First-principles data

GGA-PBEsol gives Ir on Mo's site at the ⟨100⟩ edge dislocation in Mo [Im-3m] (Burgers vector ⟨100⟩, line along ⟨011⟩, glide plane (011), one defect per 8.9 Å of line) a nearest-neighbor distance of Ir at the dislocation core of 2.55 Å, a q_Löwdin(Ir) at the dislocation core of 0.24 e, a separation between the most favourable binding site and the centre of the dislocation core of 1.7 Å and a ΔV/V (Voronoi) of its most favorable site in the clean core of -6.2 %.